DFT results

Calculations on gas-phase dissociative attachment (e + HfF$_4$(OH$_2$) → F + HfF$_3$(OH$_2$)⁻, anion made up of weakly associated fragments) with PBE0-D3(BJ)//ωB97X-D3(BJ) (remark: not checked against measurements) yield an E$_{th}$ (thermochemical, 0 K) of 6.00 eV.
Calculations on the gas-phase reaction cyclo[CH(CH2CH3)CH2CH2CH2CH2] → cyclo[CH(CH2)CH2CH2CH2CH2] + CH3 with a collision-limit estimate on r2SCAN-D4//PBE0-D3(BJ) with Lindemann falloff (remark: not checked against measurements) yield a log k upper limit (base 10, k in s⁻¹) at 300 °C and 100 Pa N$_2$ of -11.3.
With RPBE//r2SCAN+rVV10, we obtain for the reaction Mo(MeCp)(CO)2(NO) → O* + C8H7MoNO2* (Mo(MeCp)(CO)2(NO) = dicarbonyl(methylcyclopentadienyl)(nitrosyl)molybdenum) on clean molybdenum (110) surface (lateral cell area: 1.12 nm²) (remark: r2SCAN+rVV10 missed its lab check on barriers; the adsorbed molecule has a nearly broken bond) an activation barrier from the adsorbed state of 0.02 eV.
Calculations on gaseous BOCl (name: chlorooxoboron) with ωB97M-V//ωB97X-D3(BJ) (remark: not checked against measurements) yield a vertical ionization energy of 12.67 eV, a first adiabatic ionization energy of 12.32 eV, an EA_ad of 0.11 eV and a VDE of the anion of 1.76 eV.
With r2SCAN-D4//ωB97X-D3(BJ), we obtain for the gas-phase ion-pair formation e⁻ + ZnMe(StBu) → Zn(StBu)⁺ + CH3⁻ + e⁻ (remark: not checked against measurements) an E$_{th}$ (thermochemical, 0 K) of 10.62 eV.
With r2SCAN+rVV10, we obtain for dichlorobis(cyclopentadienyl)hafnium adsorbed on clean ruthenium (0001) surface (lateral cell area: 1.01 nm²) a minimum Hf(molecule)–Ru(surface) distance of 2.85 angstrom, a minimum Cl(molecule)–Ru(surface) distance of 2.51 angstrom, a minimum C(molecule)–Ru(surface) distance of 2.46 angstrom, a largest relative Hf–Cl bond length change (elongation) in the adsorbed molecule of 13 % and a net Bader charge of the adsorbed molecule of -0.19 e.
Calculations on an isolated neutral P–Ge atom pair (lowest electronic state obtained, classical binary collision, repulsive part of the potential only, energy in the centre-of-mass frame) with scalar-relativistic CCSD(T) (remark: not checked against measurements) yield an elastic momentum-transfer cross section Q$_m$ at 100 eV of 3.27 Å², an elastic momentum-transfer cross section Q$_m$ at 300 eV of 1.89 Å², an elastic momentum-transfer cross section Q$_m$ at 1000 eV of 0.976 Å² and an elastic momentum-transfer cross section Q$_m$ at 3000 eV of 0.456 Å².
With r2SCAN meta-GGA, we obtain for an interstitial nitrogen atom in α-quartz SiO$_2$ in P3$_2$21 (defect charge -1, C1 point symmetry) a N–O bond length at the defect of 1.456 angstrom and a net integrated spin magnetization of 0 μ_B.
Calculations on Cr on Ti's site in Pb2ZrTiO6 in R3m with r2SCAN meta-GGA (remark: this charge state isn't settled) yield a d$_{NN}$(Cr–O) at q = +2 of 1.70 angstrom, a displacement of Cr from the lattice site in charge state +2 of 0.04 angstrom, a d$_{NN}$(Cr–O) at q = +1 of 1.65 angstrom, a displacement of Cr from the lattice site in charge state +1 of 0.03 angstrom, a d$_{NN}$(Cr–O) at q = 0 of 1.82 angstrom and a displacement of Cr from the lattice site in charge state 0 of 0.05 angstrom.
With r2SCAN meta-GGA, we obtain for interstitial Br in TiSi2 in Fddd (most stable site, Br takes a site of Si and pushes that atom out, Br next to 5 Ti and 10 Si, host Si displaced off the lattice sites) a net Bader charge of bromine of -0.73 e and a QTAIM atomic basin volume of Br of 19.1 Å^3.
With r2SCAN + transition-state theory with a kT/h prefactor, we obtain for regular Ga-O bond near the a-HfO$_2$/a-InGaZn$_4$O$_7$ interface (2.1 Å into the amorphous InGaZn4O7 from interface 1, total charge 0, reaction: Ga-O + H2 → Ga-H + H-O) (remark: one path at one site in one model; not checked against measurements) an order of magnitude, log10(k/s⁻¹), of the forward rate with zero-point vibrational energy correction at 125 °C of 10.5 and an order of magnitude, log10(k/s⁻¹), of the forward rate with zero-point vibrational energy correction at 400 °C of 11.7.
Calculations on an isolated pair of neutral Ar and As atoms (lowest electronic state found, relative to the separate atoms) with scalar-relativistic r2SCAN (remark: not checked against measurements) yield an interaction energy at a separation of 0.2 Å of 11017.3 eV, an interaction energy at a separation of 0.25 Å of 6745.2 eV, an interaction energy at a separation of 0.3 Å of 4366.6 eV, an interaction energy at a separation of 0.35 Å of 2983.2 eV, an interaction energy at a separation of 0.4 Å of 2136.9 eV and an interaction energy at a separation of 0.45 Å of 1575.9 eV.